First-principles data

- monoclinic GeSi₃O₈ [C2/m], -0.8% isotropic strain within the (001) plane: HSE06@PBE theoretical E_gap 6.09 eV
- cubic BiAuCu₂ [F4̄3m]: PBEsol theoretical E_gap 0.00 eV
- monoclinic Pt₃CoGeSi₃ [Pm], at 4 GPa: PBE theoretical E_gap 0.00 eV
- tetragonal TaAlBa₂O₆ [P4/mmm], +2% isotropic strain within the (001) plane: GW (G0W0@PBE) theoretical E_gap 2.33 eV
- cubic LaCd₄Ba [F4̄3m], uniaxial [001] strain of -0.75%: PBEsol theoretical E_gap 0.00 eV
- Y2InN3 [P-3m1], +2% uniaxial strain along [0001], other dimensions held: HSE06@PBE theoretical E_gap 1.66 eV
- Co3NiSi8 [C2/m], +1% uniaxial strain along [010]: WC theoretical E_gap 0.00 eV
- rhombohedral Al₂O₃ [R3m]: optB88-vdW theoretical E_gap 4.27 eV [experiment: Al2O3 (phase not stated): band gap = 8.7 eV (approximate value)]
- tetragonal NiCoGe₄ [P4/nmm], lattice fixed to that of CoNiSi₄: WC theoretical E_gap 0.00 eV
- trigonal ZrLi₂N₂ [P3̄m1], uniaxial [112̄0] strain of +3%: HSE06@PBE theoretical E_gap 2.93 eV
- monoclinic InSc₂Y₂N₅ [Cm]: HSE03 theoretical E_gap 1.55 eV
- tetragonal TiHfO₄ [I4̄m2]: GLLB-SC theoretical E_gap 4.45 eV [experiment: TiHfO4 (orthorhombic, Pbcn): optical gap = 3.42 eV (nanostructure, nanocrystalline sputtered film, allowed indirect transition, optical transmission)]